First-principles data

compound & symmetry & theory & computed E$_{g}$ [eV] \\
\hline
Hf$_{2}$NbN$_{2}$ & I4/mmm & GGA-PBE & 0.0 \\